{"compound": "Cr3 Cu6 Mo4 O24 Rh1", "space_group": "R-3", "method": "r²SCANh", "calculated bandgap energy [eV]": 1.47}
{"compound": "pyrite-type PtP2", "space_group": "Pa-3", "method": "hybrid DFT (HSE06)", "calculated bandgap energy [eV]": 1.69}
{"compound": "Nd2HPO2", "space_group": "Cmcm", "method": "r²SCAN+D4", "remark": "4f levels left out", "calculated bandgap energy [eV]": 1.35}
{"compound": "InGa5S8", "space_group": "Cc", "method": "r²SCAN+rVV10", "calculated bandgap energy [eV]": 2.49}
{"compound": "Au1 S1", "space_group": "Cccm", "method": "DFT (r2SCAN)", "calculated bandgap energy [eV]": 0.88}
{"compound": "Cd1 Pr1 Rb1 Se3", "space_group": "Cmcm", "method": "hybrid DFT (HSE06)", "remark": "4f levels left out", "calculated bandgap energy [eV]": 2.85}
{"compound": "Ba2 Sb4 Si1", "space_group": "P-1", "method": "DFT (r2SCAN)", "calculated bandgap energy [eV]": 0.00}
{"compound": "Hf1 Pd2 S6", "space_group": "R-3m", "method": "hybrid DFT (HSE06)", "calculated bandgap energy [eV]": 0.56}